Computed values

At the TASK level, Hf₃O₈Sn (space group R3̄m, rhombohedral) shows a theoretical min. direct gap of 4.497 eV.

According to r²SCAN, O₂Pb (space group I4₁/amd, tetragonal) has a theoretical min. direct gap of 0.561 eV.

According to HSE06, AlCuO₂ (space group C2, monoclinic) has a theoretical min. direct gap of 2.056 eV.

According to SCAN0, Na₃Se₄Ta (space group I4̄2m, tetragonal) has a theoretical min. direct gap of 4.340 eV.

At the GW (G0W0 from PBE) level, MoSSe₃W (space group P2₁/m, monoclinic) shows a theoretical min. direct gap of 1.655 eV.

At the HSE06 level, Hg₂MgTe₆Zn₃ (space group P3m1, trigonal) (ε_biax = -3.6% in the (101̄0) plane, all other strains zero) shows a theoretical min. direct gap of 1.338 eV, a hole effective mass (harmonic mean over directions) of 0.271 m0, an E_strain of 28.64 meV/atom and a half-trace of the in-plane stress tensor (compression negative) of -4.222 GPa.

According to HSE06, CdHfO₃ (space group R3̄, rhombohedral) has a theoretical min. direct gap of 4.766 eV.

At the evGW0@PBEsol level, β-acetonitrile (C₂H₃N) (under 2 GPa pressure) shows a theoretical min. direct gap of 10.56 eV.